1. Cd3ZnSeTe3 in Pmm2, Sb atom occupying a Cd lattice site (next to 1 Se and 3 Te), site fraction 1/12: vdW-DF2 (remark: doubtful: the moment doesn't fit the electron count, so bands are partly filled on this k-mesh) net μ_spin per cell 0.750 μB, maximum local spin moment 0.176 μB
2. ZrS2I2 in C2/m, neutral Zr vacancy, 30-atom supercell: rVV10 net μ_spin per cell 0.009 μB, maximum local spin moment 0.111 μB
3. B4 MgSe, Sb atom occupying a Se lattice site, site fraction 1/24: r²SCAN net μ_spin per cell 1 μB, maximum local spin moment 0.349 μB
4. La2NiPtO6 in C2/m, Ga atom occupying a Ni lattice site, site fraction 1/4: r²SCAN (remark: not the ground state; doubtful: the moment doesn't fit the electron count, so bands are partly filled on this k-mesh) net μ_spin per cell 5.15 μB, maximum local spin moment 1.552 μB